DFT results

When interstitial hydrogen in amorphous InGaZnO4 quenched at 270 K/ps (number of atoms: 168, sample index: 8) is calculated with DD-PBE0 + transition-state theory with r²SCAN prefactors (remark: a learned potential made the glass; the activation energy is too high, to judge by measurements; the highest saddle's energy is only estimated), the log10 of the defect diffusion coefficient in cm²/s for charge state +1 at 100 °C is -16.5, the log10 of the defect diffusion coefficient in cm²/s for charge state +1 at 200 °C is -13.3, the log10 of the defect diffusion coefficient in cm²/s for charge state +1 at 300 °C is -11.3 and the log10 of the defect diffusion coefficient in cm²/s for charge state +1 at 400 °C is -9.9.
We ran HSE06 (relaxed in HSE06) + transition-state theory with r²SCAN prefactors on oxygen vacancy (V_O) in amorphous gallium zinc oxide with Ga:Zn = 2:1 (number of atoms: 168, sample index: 6) (remark: a learned potential made the glass; not checked against measurements) and found that its log10 of the defect diffusion coefficient in cm²/s for charge state +2 at 100 °C is -16.9, its log10 of the defect diffusion coefficient in cm²/s for charge state +2 at 200 °C is -13.7, its log10 of the defect diffusion coefficient in cm²/s for charge state +2 at 300 °C is -11.6 and its log10 of the defect diffusion coefficient in cm²/s for charge state +2 at 400 °C is -10.1.